bare p(2×2) buckled-dimer (100) surface of silicon modified by adding 6.8 HF per square nanometer, recoil ejection of F from the surface, kick along the outward normal to the F atom, which has 1 F-Si bond to the surface and is outermost, 1.18 nm² cell at 0 K by r²SCAN molecular dynamics (remark: this method missed its lab check on differences between elements' cohesive energies) => threshold recoil energy 8.40 eV, threshold recoil energy divided by the unrelaxed removal energy 1.25